Calculated properties

Q: What does ωB97X-D3(BJ) give for the precursor complex in the gas-phase ligand metathesis of PtH(CH3)(CO)2 with AlH3 giving PtH2(CO)2 and AlH2(CH3) (singlet)?
A: The entropy difference ΔS vs. free reactants (298 K, 1 bar) is -125.1 J/(mol K), the d(Pt–Al) of the additional bond between the reactants is 2.65 Å, the MBO of the extra Pt–Al bond between the two reactants is 0.43 and the sum of Hirshfeld atomic charges Σq over the fragment from reactant 1 is 0.31 e.

Q: What does r²SCAN+rVV10 give for SiMe3Cl adsorbed on bare Ge(111), with adatoms and rest atoms (2×2) (coverage 0.60 per nm², intact)?
A: The deformation energy of the surface is 0.00 eV, the ΔE_def of the adsorbate is 0.00 eV, the interaction energy of the deformed adsorbate and surface is -0.45 eV and the non-local van der Waals contribution to the adsorption energy is -0.31 eV.

Q: What does r²SCAN+rVV10 give for tetragonal (P42/nmc) Hf0.5Zr0.5O2 with Ge on 6.25% of the cation sites and Ce on 6.25% of the cation sites (stress-free, one quasi-random Hf14Zr14Ge2Ce2O64 cell) (remark: not checked against measurements)?
A: The mean electronic dielectric constant is 5.06.

Task: estimate the r²SCAN+rVV10//rev-vdW-DF2 result for the elementary reaction CCHCHCC* → CHCHC* + C2* on the Sc–Si termination of ScSi(010) (indices for a cell with c < a < b) (remark: not checked against measurements).
Answer: energy of reaction with all species adsorbed separately -0.25 eV

Q: What does r²SCAN with HSE06 band edges give for a gold interstitial (Au(i)) in ordered ZnSe0.25S0.75 (space group P-43m) (an ordered alloy) (remark: a lower state may be missing; a further charge may be stable)?
A: The maximum stable charge state is 1 e and the q_min (lowest stable charge state) is -1 e.

Q: What does r²SCAN on r²SCAN+rVV10 geometries give for a Pca2_1 Hf0.5Zr0.5O2 (100) slab in vacuum (6 cation layers) (polar axis c, Hf and Zr in alternate planes, with 1 × (O replaced by NH) on each face per 26 Å² cell) (remark: not checked against measurements; the bare film is only metastable)?
A: The reaction energy ΔE per replacement of O with NH on the pristine film, consuming NH3 and releasing H2O (negative if favourable) is 1.092 eV.

Task: estimate the r²SCAN on HSE06 geometries result for magnesium-site niobium (Nb(Mg)) in magnesium oxide (MgO) (charge +2, spin 1/2, about D4h symmetry, nucleus: O with 6 Mg at 2.05 to 2.12 Å, 4.7 Å from the atom with the most spin, mean of 8 alike) (remark: in a test radical the isotropic part was over 25% off the all-electron value).
Answer: isotropic ¹⁷O HFCC -0.89 MHz and A_dip(¹⁷O) (A∥ = A_iso + 2A_dip) -0.26 MHz

Task: estimate the r2SCAN meta-GGA result for a Ga atom (neighbours O at 1.81, 1.88 and 1.90 Å; nearest metal Zn at 2.55 Å; 2.13 Å from the defect) with the most spin in its sphere at an O vacancy holding one H (charge 0; as H on metal; the missing O was bonded to 2 Ga and 1 Zn; nearest metals Zn at 1.6 Å, Ga at 1.9 Å, Ga at 2.1 Å, Zn at 3.1 Å and Zn at 3.5 Å) in amorphous Ga-Zn-O with Ga:Zn = 1:2 (remark: a learned potential made the glass; this form is never the stable one in HSE06).
Answer: s-orbital spin population in the atom's PAW sphere 0.105 electrons, p spin population ρ_p inside the atom's PAW sphere 0.122 electrons and n_d↑ − n_d↓ in the atom's PAW sphere 0.013 electrons

Task: estimate the HSE06 hybrid DFT result for an oxygen vacancy adjacent to zirconium-site gallium (V(O)–Ga(Zr)) in monoclinic zirconia (space group P2_1/c) (charge -2, spin 1/2, on the O site with 3 Zr at a mean 2.09 Å, about C1 symmetry, nucleus: Zr with 7 O at 2.09 to 2.27 Å, 3.36 Å from the atom with the most spin).
Answer: local spin population from Voronoi analysis 0.084 electrons, s-orbital spin population in the atom's PAW sphere 0.006 electrons and atomic d spin population ρ_d (PAW sphere) 0.055 electrons

Task: estimate the r²SCAN molecular dynamics result for the recoil ejection of O from the surface of chlorinated m-HfO2(-111) with 2.3 singly coordinated and 6.9 bridging Cl per nm² (kick along the outward normal to the O atom, which has 4 O-Hf bonds to the surface and lies 3.14 Å below the highest atom, 1.31 nm² cell at 0 K, one trajectory after a recoil of 13.65 eV).
Answer: out-of-plane kinetic energy of the oxygen atom at 40.7 fs 3.31 eV, out-of-plane kinetic energy of the oxygen atom at 49.42 fs 2.78 eV, out-of-plane kinetic energy of the oxygen atom at 57.36 fs 2.26 eV, out-of-plane kinetic energy of the oxygen atom at 67.59 fs 2.12 eV, out-of-plane kinetic energy of the oxygen atom at 77.73 fs 2.23 eV and out-of-plane kinetic energy of the oxygen atom at 87.86 fs 2.16 eV

Task: estimate the r²SCAN+rVV10 on rescaled r²SCAN geometries result for the V_Mo–F complex in dimolybdenum carbide (Mo2C) (space group Pbcn) (remark: not checked against measurements).
Answer: log₁₀ c_v for 50% F trapping at 100 °C (c_v in vacancies per host atom) -32.1, log₁₀ c_v for 50% F trapping at 400 °C (c_v in vacancies per host atom) -17.7 and log₁₀ c_v for 50% F trapping at 800 °C (c_v in vacancies per host atom) -11.1

Task: estimate the HSE06 hybrid DFT result for a Si dangling bond (backed by two Si and one Ge) with added F near the interface of nitrided SiO2 on Si0.75Ge0.25(110) strained to Si (0.7 Å into the Si0.75Ge0.25 from interface 1) (remark: one site in one model).
Answer: total spin magnetisation in charge state 0 0.00 μ_B, length of the shortest bond formed by the F atom, with Si, charge state 0 1.610 Å and IAO-based partial atomic charge on F at total charge 0 -0.54 e

Task: estimate the r2SCAN meta-GGA result for Be on Ga's site next to P on N's site in wurtzite GaN (space group P63mc) (charge +1) (remark: such values missed their lab check).
Answer: initial-state chemical shift of the nitrogen 1s binding energy for one atom 1.5 Å from the centre of the defect, referenced to the perfect lattice 1.26 eV, mean initial-state N 1s binding energy shift of 2 atoms at 2.2 Å from the defect centre, relative to the pristine crystal -0.01 eV, initial-state chemical shift of the nitrogen 1s binding energy for one atom 3.2 Å from the centre of the defect, referenced to the perfect lattice 0.06 eV, initial-state chemical shift of the nitrogen 1s binding energy for one atom 3.6 Å from the centre of the defect, referenced to the perfect lattice 0.09 eV, mean initial-state N 1s binding energy shift of 2 atoms at 4.2 Å from the defect centre, relative to the pristine crystal 0.67 eV and initial-state chemical shift of the nitrogen 1s binding energy for one atom 4.3 Å from the centre of the defect, referenced to the perfect lattice 0.61 eV

Task: estimate the ωB97M-V//ωB97X-D3(BJ) result for the gas-phase protolysis Al(OH)2Cl + H2O → Al(OH)3 + HCl.
Answer: enthalpy of reaction at 298 K 20.2 kJ mol⁻¹, Gibbs free energy change for the reaction at 100 °C and 1 bar 26.2 kJ mol⁻¹, Gibbs free energy change for the reaction at 200 °C and 1 bar 27.6 kJ mol⁻¹, Gibbs free energy change for the reaction at 300 °C and 1 bar 28.9 kJ mol⁻¹ and Gibbs free energy change for the reaction at 400 °C and 1 bar 30.1 kJ mol⁻¹

Q: What does optB88-vdW//rev-vdW-DF2 give for CH3NC(CH3)NCH2 adsorbed on Al/Cu-terminated η2-CuAl(001) (axes b < c < a) (remark: the same calculation in rev-vdW-DF2 missed its lab check)?
A: The surface binding energy of the adsorbate, E_b (negative if bound) is -3.78 eV and the formation energy taking CH4(g), NH3(g) and H2(g) as reference states is 2.25 eV.

Task: estimate the r²SCAN+rVV10 with HSE06 band edges result for vanadium (V, which isn't a vacancy) on Sb's site in stibnite Sb2S3 (space group Pnma) (on the 4c site with 5 S neighbours at a mean 2.70 Å) (remark: less sure for a partly filled d or f shell; this method missed its lab check).
Answer: (−/3−) CTL above the VBM 1.52 eV and (−/3−) CTL below the CBM 0.30 eV

Q: What does r2SCAN meta-GGA give for a substitutional rhodium dopant (Rh(Ir)) in iridium (Ir) (space group Fm-3m)?
A: The Rh Bader charge is 0.13 e, the magnetic moment on the Rh atom is 0 μ_B and the minimum Rh-Ir distance is 2.72 Å.

Task: estimate the r²SCAN+rVV10 result for Ba-substituted polar orthorhombic Hf0.5Zr0.5O2 with Ba on 3.12% of cation sites and 1.56% of the O sites vacant to compensate it (clamped to the polar phase's (111) plane at +2% biaxial strain, in its own lowest orientation, one quasi-random Zr16Hf15BaO63 cell).
Answer: mean Bader charge on Ba atoms 1.54 e, mean Bader charge on Hf atoms 2.73 e, mean Bader charge on Zr atoms 2.68 e and mean Bader charge on O atoms -1.36 e

Task: estimate the TASK result for an O vacancy with added 2 H near the interface of HfO2/SiO2 on Si(001) (model 2) (0.0 Å into the Si from interface 1, the upper (001) face of Si against SiO2) (remark: one site in one model; a metastable level in HSE06; the same calculation in HSE06 missed its lab check).
Answer: defect level (+2/+1) above E_V of silicon 0.26 eV

Q: What does HSE06 hybrid DFT give for interstitial O atom in the vicinity of the a-HfO2/a-In3GaZn2O8 interface (0.8 Å into the amorphous HfO2 from interface 2, bonded to 3 Hf + 1 Zn at charge 0, bonded to 3 Hf + 1 Zn at charge -2) (remark: one site in one model)?
A: The total spin magnetisation in charge state -2 is 0.00 μ_B, the length of the shortest bond formed by the O atom, with Hf, charge state -2 is 2.113 Å and the IAO-based partial atomic charge on O at total charge -2 is -0.88 e.

Q: What does r2SCAN meta-GGA give for an oxygen interstitial (O(i)) in cobalt disilicide (CoSi2) (space group Fm-3m) (most stable site, O next to 2 Si, host Co displaced off the lattice sites)?
A: The minimum O-Si distance is 1.73 Å and the off-center displacement of O from the vacancy at the nearest ideal Co site is 0.97 Å.

Task: estimate the r2SCAN meta-GGA result for an iodine interstitial (I(i)) in IrAl intermetallic (space group Pm-3m) (most stable site, I next to 2 Al and 4 Ir, host Al displaced off the lattice sites) (remark: the real crystal is probably full of vacancies, unlike this ideal one).
Answer: smallest ħω of the three localized I modes in a rigid host lattice 23 meV, ħω_2 of I in the frozen host (ω_1 ≤ ω_2 ≤ ω_3) 24 meV and highest of the three localised-mode energies of iodine (frozen host) 36 meV

Task: estimate the BEEF-vdW on rev-vdW-DF2 geometries result for an ordered monolayer of the carboxylic acid C11H5F17O2 (R-COOH → RCOO* + H*, R = 1H,1H,2H,2H-perfluorodecyl, H* on a surface anion) on bare wurtzite ZnO(10-10) (2.39 molecules per nm², 2 per cell) (remark: not checked against measurements).
Answer: grafting energy per molecule from the vapour onto the ungrafted surface (favourable when negative) -2.94 eV

Task: estimate the binary-encounter-Bethe (BEB) theory on G0W0 levels//ωB97X-D3(BJ) result for gaseous Zn(SH) (name: (sulfanyl)zinc) (remark: not checked against measurements).
Answer: electron-impact total ionization cross section (TICS) at 70 eV 7.93 Å², electron-impact total ionization cross section (TICS) at 100 eV 7.55 Å², electron-impact total ionization cross section (TICS) at 200 eV 6.05 Å², electron-impact total ionization cross section (TICS) at 500 eV 3.78 Å² and electron-impact total ionization cross section (TICS) at 1000 eV 2.40 Å²